SiTe4O4F20 in No. 82 was studied in G0W0@r2SCAN (with r2SCAN's spin-orbit coupling added), where its calculated least direct gap by G0W0 with spin-orbit coupling equals 8.69 eV and its calculated excess of the least direct gap over the band gap by G0W0 with spin-orbit coupling equals 0.00 eV.
Within r2SCAN meta-GGA, Co5Al3 in Cmmm is found to have a volume of 11.4 Å³/atom.
Within r2SCAN+rVV10, Mg6Ga2As2Se5 in No. 166 is found to have a bulk modulus of 68 GPa.
the ordered OsSiTe0.5Se0.5(10-1) surface in No. 4 was studied in DFT (PBEsol), where its surface energy equals 1.51 J/m2.
brannerite-type MgV2O6 in No. 12 was studied in r2SCAN+rVV10, where its energy of formation equals -2.70 eV/atom. When it is measured, the formation enthalpy is -2208.3 kJ/mol (298 K).
Within r2SCAN+rVV10, HgCd2TeSe2 in No. 9 is found to have a shear modulus of 14 GPa and a Young's modulus of 38 GPa.
Ta3WN4 in No. 187 was studied in DFT (PBEsol), where its energy of formation equals -1.08 eV/atom.
Within r2SCAN+rVV10, the LiPt2Al(213) surface in No. 139 is found to have a surface energy of 1.90 J/m2.
CsPr5Ru9Ir3Si10Sb2 in No. 25 was studied in r2SCAN meta-GGA, where its shear modulus equals 64 GPa and its Young's modulus equals 157 GPa.
Within r2SCAN+rVV10, the orthorhombic AgInS2(120) surface is found to have a surface energy of 0.56 J/m2.
The (010) surface of TaW2Co2NiB3 in P21/c (no spin) was studied in r2SCAN meta-GGA, where its surface energy equals 3.66 J/m2.
ScTa3N6 in Ia-3 was studied in r2SCAN meta-GGA, where its volume equals 11.7 Å³/atom.
Within HSE06 hybrid DFT, Cd4B6O13 in No. 217 is found to have a calculated least direct gap of 4.32 eV and a calculated band gap with spin-orbit coupling of 4.19 eV.
Within r2SCAN+rVV10 with independent particles and HSE06's gap, at long wavelengths, Se16O31 in No. 1 (gap: HSE06, wavelength: 589, thickness: 500) is found to have a long-wave refractive index by independent particles of 2.13 and a long-wave birefringence by independent particles of 0.315.
Within the study of doping limits (r2SCAN+rVV10, against HSE06's band edges), Cs2Th2Se5 in Cmc21 is found to have a n-type doping limit below the conduction-band bottom of -0.07 eV.
Within r2SCAN meta-GGA, YNi3Ge3 in No. 129 is found to have an energy of formation of -0.51 eV/atom.
Hf6OsSb2 in P-62m was studied in DFT (PBEsol), where its mean surface energy of the equilibrium shape equals 1.72 J/m², its share of the equilibrium shape on its main form of face equals 42 %, its flatness of the equilibrium shape equals 1, its elongation of the equilibrium shape equals 1.12, its sphericity of the equilibrium shape equals 0.95 and its formation energy of a 5 nm particle equals -0.226 eV per atom.
Within r2SCAN meta-GGA, Y2GaGe in No. 63 is found to have a calculated band gap of 0.00 eV.
HfTa2Bi in P4/nmm was studied in a learned potential, on slabs that it relaxed and DFT didn't, where its mean surface energy of the equilibrium shape, from slabs that a learned potential relaxed and DFT didn't equals 0.61 J/m², its share of the equilibrium shape on its main form of face, from slabs that a learned potential relaxed and DFT didn't equals 73 %, its flatness of the equilibrium shape, from slabs that a learned potential relaxed and DFT didn't equals 5.3, its elongation of the equilibrium shape, from slabs that a learned potential relaxed and DFT didn't equals 1 and its sphericity of the equilibrium shape, from slabs that a learned potential relaxed and DFT didn't equals 0.61.
zinc-blende LiF in No. 216 was studied in HSE06 hybrid DFT, where its calculated least direct gap equals 10.10 eV. Measurements on LiF (rock salt, Fm-3m) find a band gap of 13.7 eV (mostly low-temperature values).
BaNbF6 in R-3m was studied in r2SCAN meta-GGA (remark: the magnetic order is undecided), where its net moment equals 0.12 μB/atom.
Within r2SCAN meta-GGA, HfZr2GeO8 in No. 121 is found to have a net moment of 0.00 μB/atom.
CuC12As4N12F31 in P1 was studied in HSE06+D3, where its net moment equals 0.00 μB/atom.
the PdSbO4(11-1) surface in No. 14 was studied in r2SCAN meta-GGA, where its ionization energy equals 6.76 eV.